Simulation summary

Within r2SCAN meta-GGA, an O atom (bonded to 3 In and 1 Ga; 2.74 Å from the defect) at interstitial H (charge +1; as a hydroxyl; nearest metals Ga at 2.3 Å, In at 2.5 Å, In at 2.8 Å, In at 3.1 Å and Zn at 3.2 Å) in a-InGaZnO4 (cooling rate 3 K/ps) (remark: such values missed their lab check; a learned potential made the glass) is found to have a C_Q (e²qQ/h) of ¹⁷O of -1.74 MHz and a quadrupolar asymmetry of 0.80.